Computed values

With rev-vdW-DF2, we obtain for Ru(101̄1) with adsorbed SiHOC(CH₃)(CHC(CH₃)(O)) (remark: some starts fell apart, so it may be short-lived) a shortest bond from adsorbate O to surface Ru of 2.13 Å, a shortest bond from adsorbate C to surface Ru of 2.10 Å, a shortest bond from adsorbate Si to surface Ru of 2.35 Å, a longest C-C bond length within the adsorbate of 1.51 Å, a longest C-O bond length within the adsorbate of 1.40 Å and a O-Si bond length within the adsorbate of 1.70 Å.
Calculations on the aqueous reaction of the HF₂⁻ anion with Zn(OH)(H₂O)₂-OIn(OH)₂(H₂O) (a model cluster for oxides of In, Ga, Zn or Sn, including IGZO and ITO) that breaks the Zn-O bond (3 added explicit waters, c(etchant) = 1 mol/L, via initial addition of the new group to the metal) with r²SCAN-D4/SMD//B3LYP-D4 (remark: this method missed its lab check; the change with temperature is unreliable; the metal has fewer neighbors than in many solids, so may react far more easily than its film; the metal may hold too few waters; ωB97M-V's barriers on metals are below measured ones; forms with a further bridge, which can be much lower, were left out) yield a log10 of the Eyring rate per bond in s⁻¹ (80 °C, 1 mol/L of etchant) of 7.2.
Calculations on a 5-layer stack of BN in Ab Bc Ca Ab Ba stacking (sites lettered from the bottom, anions in capitals) with r²SCAN+rVV10 (remark: not checked against measurements) yield a mean electrostatic potential at layer 2's atoms minus layer 1's (from the bottom) of 143.1 mV, an electron transfer upward from layer 1 to layer 2 of -3.27 ×10¹² cm⁻², a mean electrostatic potential at layer 3's atoms minus layer 2's (from the bottom) of 126.1 mV, an electron transfer upward from layer 2 to layer 3 of -3.21 ×10¹² cm⁻², a mean electrostatic potential at layer 4's atoms minus layer 3's (from the bottom) of 121.5 mV and an electron transfer upward from layer 3 to layer 4 of -3.22 ×10¹² cm⁻².
Calculations on the reaction [C2H3O2]* + HfI4 → I* + [C2H3O2]HfI3* at a full inhibitor layer of acetic acid (bound by AcOH → C2H3O2* + ½ H2; 6.7 per nm²), less one molecule per cell, on clean Cu(111) surface (1.48 nm² surface unit cell) with optB88-vdW//r²SCAN+rVV10 (remark: not checked against measurements; the top may be a constrained point on the way into the layer) yield a transition-state energy (relative to the separated reactants) of 0.01 eV.
With r2SCAN, we obtain for an O atom (bonded to 3 In and 1 Zn; 3.06 Å from the defect) at an O vacancy (charge 0; the missing O was bonded to 1 In, 1 Ga and 1 Zn; nearest metals Zn at 1.3 Å, Ga at 2.0 Å, In at 2.4 Å, Ga at 3.2 Å and Ga at 3.5 Å) in amorphous InGaZnO4 (cooled at 270 K/ps) (remark: such values missed their lab check; a learned potential made the glass) a quadrupole coupling C_Q of ¹⁷O of 2.00 MHz and a field-gradient asymmetry η of 0.73.
With DD-r²SCAN, we obtain for the P_Hf defect in baddeleyite-type hafnium oxide (most stable configuration of each charge state) (remark: not checked against measurements) a transition level above valence band (+1/-1) of 3.69 eV, a pressure coefficient of the transition level's height above the valence band (+1/-1) of 13 meV/GPa and a pressure coefficient of the transition level's depth below the conduction band (+1/-1) of -5 meV/GPa.
Calculations on the reaction Cu* + AlCl3(g) → [1 Al in Cu's place, with 1 Cl adsorbed]* + CuCl2(g) at a top Cu atom (originally bonded to 3 O) on bare CuO(111) (1.39 nm² cell) with HSE06-D3(BJ)//r²SCAN+rVV10 (remark: not checked against measurements; a lower magnetic state may exist; r2SCAN+rVV10 distorts this crystal's cell) yield a reaction energy of the conversion of -1.39 eV.
Calculations on the band of the C-C stretch of CH bonded to two C and Hf (mixed with the C-C stretch of CH bonded to two C; bend of CH bonded to two C and Hf; the 3rd highest in wavenumber of 4 such; one mode per cell) at the reacting site after the step O-H* + Hf(MeCp)2Me(OMe) → O-Hf(MeCp)2(OMe)* + CH4 on hydroxylated α-Al₂O₃(0001) (15.3 bridging OH/nm²) (1.4 nm² supercell) with rev-vdW-DF2 (remark: such values missed their lab check in r2SCAN+rVV10; the product may have lower forms) yield a harmonic wavenumber of 1320 cm-1.
With r2SCAN, we obtain for cleavage on the (111) plane of Mo (space group Im-3m) (cut between atomic planes 0.91 Å apart) a rigid separation energy (at a rigid opening of 1.05 Å) of 3.541 J/m², a rigid separation energy (at a rigid opening of 1.4 Å) of 4.648 J/m², a rigid separation energy (at a rigid opening of 1.9 Å) of 5.687 J/m², a rigid separation energy (at a rigid opening of 2.6 Å) of 6.491 J/m², a rigid separation energy (at a rigid opening of 3.6 Å) of 7.002 J/m² and a rigid separation energy (rigidly separated, far apart) of 7.246 J/m².
Calculations on an isolated system of one neutral helium atom and one neutral niobium atom (lowest state found, E(AB) − E(A) − E(B)) with scalar-relativistic r²SCAN (remark: not checked against measurements) yield an interaction energy (0.07 Å apart) of 9747.0 eV, an interaction energy (0.1 Å apart) of 5696.4 eV, an interaction energy (0.125 Å apart) of 3946.6 eV, an interaction energy (0.15 Å apart) of 2859.8 eV, an interaction energy (0.2 Å apart) of 1662.2 eV and an interaction energy (0.25 Å apart) of 1074.4 eV.
Calculations on an N dangling bond (backed by two Si) near the interface of Si3N4 on Si(001) (0.4 Å into the amorphous Si3N4 from interface 1) with HISS (remark: one site in one model; the defect moves or rebonds away from this site; the same calculation in HSE06 missed its lab check) yield a transition level above valence band of Si (+1/0) of 0.46 eV and a transition level above valence band of Si (0/-1) of 0.85 eV.
Calculations on polar orthorhombic (Pca21) HfO2 with Y on 6.25% of the cation sites and compensating vacancies on 1.56% of the O sites ((111) film at -3% biaxial strain, one quasi-random Hf30Y2O63 cell) with HSE06 on r²SCAN+rVV10 geometries (remark: not checked against measurements) yield a calculated band gap (counting any defect levels) of 4.85 eV.
Calculations on the reaction Ir(MeCp)(cod)* + O* → Ir(cyclo[CCH2CH2CHCHCH2CH2CH])(MeCp)* + OH* on Ir(211) (cod: 1,5-cyclooctadiene) with r²SCAN+rVV10//rev-vdW-DF2 (remark: this method puts whole depositions too far uphill) yield a reaction energy (each species adsorbed separately) of -1.37 eV.
Calculations on Al_Ni-V_Ni pair in nickel monoaluminide (NiAl) (space group Pm3̄m) with r²SCAN + transition-state theory with r²SCAN vibrations (remark: this method missed its lab check on diffusion in compounds) yield a log10 of the defect's own diffusion coefficient in cm²/s at 300 °C of -23.3.
With a collision-limit estimate on r²SCAN-D4//PBE0-D3(BJ), we obtain for the gas-phase reaction Ti(OH)4 → Ti(OH)3 + OH (remark: not checked against measurements) a log10 of an upper bound on the high-pressure rate constant in s⁻¹ (200 °C) of -31.9, a log10 of an upper bound on the high-pressure rate constant in s⁻¹ (300 °C) of -23.2 and a log10 of an upper bound on the high-pressure rate constant in s⁻¹ (400 °C) of -17.1.
With ωB97M-V//PBE0-D3(BJ), we obtain for the gas-phase reaction MoCl5(C2H4) → MoCl5 + C2H4 (remark: this method missed its lab check) a bond dissociation enthalpy at 298 K of 22.1 kJ/mol, a Gibbs energy of reaction at 298 K and 1 bar of -24 kJ/mol, a Gibbs energy of reaction at 500 K and 1 bar of -54 kJ/mol and a Gibbs energy of reaction at 700 K and 1 bar of -83 kJ/mol.
Calculations on an O atom (neighbours Ga at 1.82 Å (which has 3 O), Zn at 1.88 Å (3 O), Zn at 1.94 Å (4 O); 3.16 Å from the defect) at an O vacancy holding one H (charge 0; as H on metal; the missing O was bonded to 1 Ga and 3 Zn; nearest metals Ga at 1.8 Å, Zn at 1.9 Å, Zn at 2.4 Å, Zn at 2.7 Å and Ga at 2.9 Å) in amorphous multicomponent oxide with In, Ga and Zn cations in a mole ratio of 1:3:6 with LAK on r²SCAN geometries (remark: a learned potential made the glass; it may ionize in a larger cell; this form is never the stable one in HSE06) yield a net s spin on the atom (in its PAW sphere) of 0.009 electrons and a net p spin on the atom (in its PAW sphere) of 0.073 electrons.
With scalar-relativistic r²SCAN, we obtain for an isolated pair of neutral O and F atoms (lowest electronic state found, relative to the separate atoms) (remark: not checked against measurements) an interaction energy (0.8 Å apart) of 22.90 eV, an interaction energy (0.9 Å apart) of 9.794 eV, an interaction energy (1 Å apart) of 3.010 eV, an interaction energy (1.1 Å apart) of -0.380 eV and an interaction energy (1.2 Å apart) of -1.937 eV.
With r²SCAN+rVV10, we obtain for N,N-dimethylaniline adsorbed on a-SiO₂ (4.1 OH/nm²) (1.45 nm² surface unit cell) (remark: one patch of a glass that a learned potential made; the slab has a lower form) a change in the cell's dipole moment on adsorption (positive if its positive end points outward) of -0.02 e Å, a zero-point correction to the adsorption energy of 0.04 eV and a harmonic entropy of adsorption (250 °C, 1 bar) of -182 J/(mol K).
With r²SCAN ΔSCF, we obtain for a hydroxyl's O at interstitial H (charge -1; with two electrons trapped on metals) in amorphous multicomponent oxide with In, Ga and Zn cations in a mole ratio of 2:3:1 (remark: a learned potential made the glass; without the cell's charged background, about 0.2 eV higher per unit of positive charge; some sites may ionize in a larger cell; some sites include a lasting rearrangement of the glass; most sites are probably less stable than at charge +1) a core-level O 1s binding-energy shift (relative to its element's mean in the defect-free film, mean over 8 sites) of 0.73 eV, a core-level O 1s binding-energy shift (relative to its element's mean in the defect-free film, lowest of 8 sites) of 0.34 eV and a core-level O 1s binding-energy shift (relative to its element's mean in the defect-free film, highest of 8 sites) of 1.26 eV.
With HSE06-D3(BJ)//r²SCAN+rVV10, we obtain for the reaction Ti* + F* + Hhfac(g) → Ti(hfac)* + HF(g) at a top Ti atom (originally bonded to 4 O and 2 F) on fluorinated anatase TiO₂ (101) slab with 10.3 F atoms per square nanometre (surface unit cell of 1.16 nm²) (remark: not checked against measurements) a reaction energy of the ligand's uptake of 0.25 eV.
Calculations on CaTiO₃ perovskite containing 1 calcium vacancy and 1 oxygen vacancy per 8 formula units (configuration: lowest-energy found, stress: none, space group: Pm, axes: pseudocubic (a ≤ b ≤ c)) with LDA (remark: the same calculation in r2SCAN+rVV10 missed its lab check; functionals give different space groups; the cell is polar, so this may be a frozen ferroelectric's response) yield a soft-mode frequency along a of 98 cm-1, a soft-mode frequency along b of 236 cm-1, a soft-mode frequency along c of 65 cm-1, a soft-mode share of the ionic permittivity along a of 0.22, a soft-mode share of the ionic permittivity along b of 0.27 and a soft-mode share of the ionic permittivity along c of 0.85.
With scalar-relativistic Hartree-Fock, we obtain for an isolated system of one neutral boron atom and one neutral lanthanum atom (different orbitals for different spins, lowest state found) (remark: unlike r2SCAN's) a net number of unpaired spins (0.15 Å apart) of 0.00, a net number of unpaired spins (0.7 Å apart) of 2, a net number of unpaired spins (1.8 Å apart) of 2 and a net number of unpaired spins (2 Å apart) of 4.
Calculations on the SbH(NH₂) + H channel of gas-phase SbH₂(NH₂) dissociation with B2GP-PLYP-D3(BJ)//ωB97X-D3(BJ) (remark: not checked against measurements) yield a bond dissociation energy at 0 K of 2.60 eV.